First-principles data

Task: estimate the PBEsol ΔSCF on r2SCAN+rVV10 geometries result for a surface N atom (bonded to H and 3 Ti, and to Ti of the adsorbate; 0.1 Å above the adsorbate-free surface's top heavy atom; one of 2 alike) beside the adsorbed product of the step N-TiCl3* + H → N-TiCl2* + HCl (earlier: TiCl4 binds at N-H and loses Cl as HCl) on TiN(111) slab capped by a complete layer of NH in place of the next N plane (surface coverage 1.08 nm⁻²) (remark: its lab check passed, but had no case like this; an idealized termination; the product may have lower forms).
Answer: BE(N 1s) relative to the Fermi edge with single-line experimental calibration 397.27 eV and N 1s chemical shift referenced to the substrate's own N 1s line -0.16 eV

Q: What does r2SCAN with HSE06 band edges give for interstitial Fe in HfO2 (Pca21) (remark: a lower state may be missing)?
A: The lower end of the stable charge-state range is -2 e.

Task: estimate the r²SCAN result for an H atom (of a hydroxyl; nearest O at 0.997 and 1.72 Å; its O has Zn at 2.02 Å (which has 4 O), Zn at 2.03 Å (4 O), Zn at 2.08 Å (4 O)) at interstitial H (charge +1; as a hydroxyl; nearest metals Zn at 2.3 Å, Zn at 2.4 Å, Zn at 2.6 Å, In at 2.8 Å and Zn at 3.0 Å) in amorphous In-Ga-Zn oxide (In:Ga:Zn = 5:1:3) (remark: such values missed their lab check, which had only other elements; a learned potential made the glass).
Answer: ²H quadrupolar coupling constant (C_Q) 0.202 MHz and η (EFG) 0.03

Q: What does harmonic transition-state theory on r2SCAN+rVV10//rev-vdW-DF2 give for the loss of one H atom from adsorbed CH2C to the Ir(111) surface, leaving CHC* and H*, at a nitrogen precoverage of 3.9 atoms per nm² (simulation cell of 1.03 nm² in the surface plane) (remark: the same calculation in rev-vdW-DF2 missed its lab check on clean surfaces' barriers)?
A: The log₁₀ of the forward rate constant kf (s⁻¹) at 200 °C is -3.3, the log₁₀ of the forward rate constant kf (s⁻¹) at 300 °C is -0.4, the log₁₀ of the forward rate constant kf (s⁻¹) at 400 °C is 1.7 and the log10(k_rev/s⁻¹) at 300 °C, per site at unit coverages is 4.8.

Q: What does LAK on r2SCAN geometries give for a Ga atom (bonded to 5 O; 3.43 Å from the defect) at interstitial H (charge +1; as a hydroxyl; nearest metals Zn at 2.4 Å, Zn at 2.4 Å, Zn at 2.5 Å, In at 2.8 Å and Ga at 2.8 Å) in amorphous In-Ga-Zn oxide (In:Ga:Zn = 1:3:6) (remark: such values missed their lab check; a learned potential made the glass; includes a lasting rearrangement of the glass)?
A: The ⁷¹Ga C_Q is 8.4 MHz.

Task: estimate the r2SCAN+rVV10 in VASP result for EtOH adsorbed on Ge(100)-(2×1), with one SH and one H on each dimer, and every SH on the same side of the row (coverage 0.78 per nm², intact) (remark: not checked against measurements).
Answer: adsorption energy, negative when adsorption is favourable -0.57 eV

Task: estimate the DD-PBE0 on HSE06 geometries result for a tin substitutional on gallium paired with an oxygen substitutional on arsenic in GaAs (charge +1, spin 1/2, about C3v symmetry, nucleus: As with 4 Ga at 2.44 to 2.46 Å, 4.81 Å from the atom with the most spin, mean of 3 alike) (remark: this charge is never the stable one; rough, as it's sensitive to the k-mesh).
Answer: arsenic-75 quadrupolar coupling constant CQ -6.65 MHz

Q: What does r2SCAN on HSE06 geometries give for an aluminum vacancy paired with a beryllium substitutional on aluminum in AlN (charge -1, spin 3/2, about Cs symmetry, nucleus: Be with 4 N at 1.76 to 1.83 Å, part of the defect, 1.76 Å from the atom with the most spin) (remark: a state with opposed spins is lower; the ground state is unsure)?
A: The ⁹Be isotropic hyperfine interaction constant a is 1.59 MHz, the ⁹Be anisotropic hyperfine parameter b (A∥ = a + 2b) is -0.33 MHz, the ⁹Be nuclear quadrupolar coupling constant CQ is -0.17 MHz and the N↑ − N↓ in the atom's Voronoi cell is -0.007 electrons.